Computed values

[PBEsol ΔSCF on r2SCAN geometries] amorphous SiO2 film with Ru(0001) top and bottom electrodes and 1.1 × 10¹⁴ cm⁻² of extra oxygen, Ru atom (bonded to 1 Si at 2.34 Å and 9 Ru at 2.54 to 2.74 Å; in the electrode's outer plane) in a stack (remark: atoms' shifts narrowly missed their lab check; one small model of the interface): Ru 3d BE shift vs. RuO4(g) (solid from EF, gas from E_vac) = -14.91 eV, Ru 3d chemical shift from the mean binding energy in the electrode interior = -0.32 eV, Ru 3d core-level shift in the initial-state approximation, referenced to the mean line inside the electrode = -0.35 eV, final-state contribution to the Ru 3d core-level shift relative to the mean line inside the electrode = 0.03 eV